{"compound": "amorphous Al2O3 with 7.2 OH per nm²", "system": "reaction SiMe2Cl2 → SiMe2Cl* + Cl* (with one of the surface's OH pulled off it and onto the Si in the product's settled form, so that the unit has no bond to the surface; SiMe2Cl2 = dichlorodimethylsilane), 1.11 nm² cell", "method": "r2SCAN+rVV10", "remark": "one patch of a glass that a learned potential made; the slab has a lower form", "Bader partial charge on the reacting Al atom in the transition-state structure [e]": 2.58, "Bader partial charge on the reacting O atom in the transition-state structure [e]": -1.47, "Bader partial charge on the reacting Si atom in the transition-state structure [e]": 2.94, "Bader partial charge on the reacting Cl atom in the transition-state structure [e]": -0.78}